Simulation summary

Q: What does r²SCAN+rVV10 give for LiAu₂Ga₂ (space group #164)?
A: The spin polarisation of the current, negative for the minority spin is 0.00 %, the root-mean-square Fermi velocity is 11.07 10⁵ m/s, the lowest plasma frequency of any direction is 5.83 eV, the resistivity times mean free path is 14.6 10⁻¹⁶ Ω m², the resistivity times mean free path, along the best axis is 12.2 10⁻¹⁶ Ω m² and the resistivity times mean free path, along the worst axis is 16.2 10⁻¹⁶ Ω m².

Task: estimate the Meep, on r²SCAN+U with the gap of HSE06 result for Li₃Mn₃Ti₂O₁₀ (space group #2).
Answer: wire-grid extinction ratio at 365 nm 2.5 dB and wire-grid transmittance at 365 nm 90 %

Q: What does r2SCAN meta-GGA give for the (213) surface of Rb3PtO4 (space group I4/mmm)?
A: The surface energy is 0.39 J/m².

Task: estimate the Boltzmann equation in the hybrid HSE06 result for SnSi3Te4 (space group R3m) (temperature: 300).
Answer: mean lattice thermal conductivity at 300 K by the Boltzmann equation in HSE06 2.18 W/(m K), lattice thermal conductivity in its worst direction at 300 K by the Boltzmann equation in HSE06 1.87 W/(m K), ratio of the best direction's lattice thermal conductivity to the worst's at 300 K by the Boltzmann equation in HSE06 1.25, mean width of the phonons, as a share of their frequency, at 300 K by the Boltzmann equation in HSE06 3.27 % and share of the lattice thermal conductivity that is tunnelling between modes at 300 K by the Boltzmann equation in HSE06 8.04 %

Task: estimate the r²SCAN+rVV10 result for Cu2GaBS4 (space group I-4).
Answer: shear modulus 50 GPa and Young's modulus 130 GPa

Q: What does Slack's formula on r²SCAN's elastic constants give for Ca₃Al₃NbSi₂O₁₄ (space group #150)?
A: The lattice thermal conductivity at 300 K by Slack's formula is 3.7 W/(m K).

Task: estimate the r2SCAN meta-GGA result for Sr₂SbCl (space group #166).
Answer: net moment 0.00 μB per atom

Q: What does r²SCAN with independent particles and HSE06's gap, where absorption reaches 1 per μm give for Mg₃ReH₇ (space group #194) (remark: by direct transitions alone, 0.13 eV above the indirect gap)?
A: The photon energy at which absorption reaches 1 per μm is 3.79 eV.

Q: What does r²SCAN+U give for LaMoO₃ (space group #62) (temperature: 300, grain: 50)?
A: The share of the heat-carrying phonons' scattering that is by four-phonon collisions at 300 K by the Boltzmann equation in r2SCAN+U is 7.9 %, the free path beyond which half of the heat is carried at 300 K by the Boltzmann equation in r2SCAN+U is 42.3 nm and the share of the lattice thermal conductivity in r2SCAN+U at 300 K that is left in grains of 50 nm is 57.6 %.

Task: estimate the G₀W₀@r²SCAN, before the exciton result for MgZn7Se8 (space group F-43m).
Answer: calculated band gap by G0W0, before the exciton 2.81 eV

Task: estimate the r²SCAN+rVV10 result for the (0001) surface of TlBS2 (space group R-3c).
Answer: surface energy 0.25 J/m²

Task: estimate the r2SCAN meta-GGA result for ZnAlSbTe (space group #25).
Answer: calculated Kane energy of the transition across the least direct gap 0.00 eV

Q: What does r2SCAN meta-GGA give for mullite-type Al₅O₆(BO₃)?
A: The density is 2.94 g/cm³, the energy above competing phases is -2 meV/atom and the cohesive energy is 6.51 eV/atom.
When it is measured, the density is 2.92 g/cm³ (ceramic, 99% dense).

Q: What does a learned potential give for ZrNbC₂ (space group #166) (pair: Nb Zr)?
A: The cost of the cheapest exchange of two atoms by a learned potential, in cells that it relaxed and DFT didn't is 0.20 eV and the height of the lowest other order in the smallest cells, or in any if it lies clearly below the crystal, by a learned potential, in cells that it relaxed and DFT didn't is 11 meV per atom.

Q: What does HSEsol give for wurtzite MgTe?
A: The calculated least direct gap is 3.28 eV, the calculated band gap with spin-orbit coupling is 3.00 eV, the density is 3.81 g/cm³ and the energy above competing phases is -475 meV/atom.
In the lab, it shows a band gap of 3.49 eV (β, wurtzite, direct) and a density of 3.86 g/cm³ (hexagonal).

Task: estimate the HSE06 hybrid DFT result for Ba₃GeO₄ (space group #31).
Answer: volume 20.5 Å³ per atom

Q: What does r2SCAN meta-GGA give for Sc₂CuGa₃ (space group #25)?
A: The shear modulus is 66 GPa and the Young's modulus is 160 GPa.

Task: estimate the r2SCAN meta-GGA result for the (11-1) surface of VO2(M1) (space group P21/c).
Answer: surface energy 0.31 J/m²

Q: What does r²SCAN+U give for CuMg₂O₃ (space group #71)?
A: The volume is 9.3 Å³ per atom.

Task: estimate the r²SCAN, static, by perturbation theory result for orthorhombic ZnSiN₂ (space group #33).
Answer: largest static d for like polarisations 2.35 pm/V and powder-averaged static d 1.672 pm/V

Q: What does r²SCANh give for monoclinic double perovskite Sr₂DyTaO₆?
A: The volume is 14.0 Å³ per atom.

Q: What does HSE06 hybrid DFT give for BaAgBiSe₃ (space group #11)?
A: The calculated band gap is 1.58 eV.

Task: estimate the r²SCAN with independent particles and r²SCANh's gap, at long wavelengths result for Ga2SiTe (space group I-42d) (gap: own, wavelength: 589, thickness: 500).
Answer: long-wave refractive index by independent particles 3.346 and long-wave birefringence by independent particles 0.033

Q: What does HSE06 hybrid DFT give for pseudobrookite-type Al₂TiO₅?
A: The highest vibration at Γ, without the longitudinal shift, in HSE06 is 907 cm⁻¹, the strength of the strongest infrared line in HSE06 is 2312 km/mol per formula unit, the strength per volume of all the infrared lines in HSE06 is 107.53 km/mol per Å³, the share of the strongest infrared line in the strength of all, in HSE06 is 27 % and the frequency of the strongest infrared line in HSE06 is 575 cm⁻¹.

Q: What does r2SCAN meta-GGA give for ScHf6N8 (space group Fm-3m)?
A: The logarithmic mean energy of the phonons that couple in r2SCAN is 31.5 meV, the London penetration depth without defects in r2SCAN is 43 nm, the coherence length without defects in r2SCAN is 1729 nm, the spread of the superconducting gap over the Fermi surface in r2SCAN is 21 % and the product of λ and the phonons' mean square energy in r2SCAN is 833 meV².

Q: What does r2SCAN meta-GGA give for Tb₂Mo₂C₃ (space group #12) (remark: 4f moments left out)?
A: The net moment is 0.00 μB per atom.

Q: What does r2SCAN meta-GGA give for TiSn2O4 (space group P42/mbc)?
A: The volume is 15.4 Å³ per atom.

Q: What does Boltzmann equation in r²SCAN, with O's mass set to 70 give for Ga₂Si₂O₇ (space group #15) (temperature: 300, grain: 50, mass of: O, mass: 70.0)?
A: The mean lattice thermal conductivity in grains of 50 nm at 300 K by the Boltzmann equation in r2SCAN, with one element's mass changed is 3.44 W/(m K).

Task: estimate the r2SCAN meta-GGA result for the (001) surface of Ruddlesden-Popper Ba2SnO4 (space group I4/mmm).
Answer: ionization potential 3.84 eV

Task: estimate the r2SCAN meta-GGA result for ZrNb₂Al₄ (space group #139).
Answer: density 5.21 g/cm³, energy above competing phases 22 meV/atom, cohesive energy 5.17 eV/atom and states at Fermi level 0.20 per eV per atom

Q: What does HSE06 hybrid DFT give for Sr₃InRhO₆ (space group #167)?
A: The calculated band gap is 3.36 eV.

Q: What does r²SCAN+rVV10 give for SrBiMn₂O₆ (space group #107)?
A: The largest atomic moment is 2.93 μB, the magnetisation is 0.71 T, the size of the spin polarisation at Fermi level is 100 % and the lead of parallel spins over the best other order is 19 meV per magnetic atom.